Simulation summary

When Al$_5$PtY$_3$ [P-62m, no. 189] is calculated with r2SCAN meta-GGA, the electric field gradient V$_{zz}$ at Pt is -4.37 ×10²¹ V/m² and the EFG asymmetry (Pt) is 0.00.